Calculated properties

* CH4 on the Si-terminated (10-12) surface of NbSi2: rev-vdW-DF2 C–H bond length in the adsorbate 1.10 Å
* CH4(ads) on CoSi2(110) with Co/Si termination: rev-vdW-DF2 C–H bond length in the adsorbate 1.10 Å
* CH3CH(CH3)NC(CH3)NC(CH3)CH3(ads) on CoSi(100) with Co/Si termination: rev-vdW-DF2 C–H bond length in the adsorbate 1.14 Å
* CH4 on Ni(111): rev-vdW-DF2 C–H bond length in the adsorbate 1.10 Å
* SiH3CH3 on Si-terminated tetragonal WSi2(112): rev-vdW-DF2 C–H bond length in the adsorbate 1.10 Å, C–Si bond length in the adsorbate 1.88 Å, longest intra-adsorbate Si-H bond length 1.50 Å
* CH3F on Si-terminated tetragonal MoSi2(112): rev-vdW-DF2 C–H bond length in the adsorbate 1.10 Å, C–F bond length in the adsorbate 1.41 Å